Simulation summary

1. Ti at the fcc Cu Σ5 (210)[001] symmetric tilt GB, one impurity atom per 0.86 nm²: RPBE (remark: only its sign in r2SCAN was checked against measurements) change in ideal work of separation per segregant atom, Rice-Wang thermodynamic model, segregant at its most favourable site on either fracture surface (negative if embrittling) 0.00 eV
2. amorphous SiO2 with 4.1 OH/nm², reaction O-SiH2(NEt2)* → O-SiH3* + EtN=CHMe (β-hydride elimination; following O-H* + SiH2(NEt2)2 → O-SiH2(NEt2)* + HNEt2; the grafted Si is bonded to one O of the surface), 1.45 nm² slab cell: transition-state theory on r2SCAN+rVV10 (remark: not checked against measurements; one patch of a glass that a learned potential made) log10 k (k in s⁻¹) at 100 °C -22.5, log10 k (k in s⁻¹) at 200 °C -15.1, log10 k (k in s⁻¹) at 300 °C -10.2, log10 k (k in s⁻¹) at 400 °C -6.8